Task: estimate the HISS result for the O interstitial near the amorphous Al$_{2}$O$_{3}$/bixbyite In$_{2}$O$_{3}$(001) interface (7.5 Å into the bixbyite In2O3 from interface 1, bonded to 1 In + 2 O at charge +2, bonded to 4 In at charge -2) (remark: one site in one model; the same calculation in HSE06 missed its lab check).
Answer: thermodynamic charge transition level ε(+1/0) above the valence-band maximum of bixbyite In$_{2}$O$_{3}$ 1.53 eV